Calculated properties

We ran r2SCAN+rVV10 on Hf2PaNa3Te6 (P-1) and found that its states at Fermi level with spin-orbit coupling is 0.29 per eV per atom. We ran r²SCAN on AlCoY (Pnma) and found that its mean Bader charge (Y) is 1.49 e, its mean Bader charge (Co) is -2.02 e and its mean Bader charge (Al) is 0.53 e.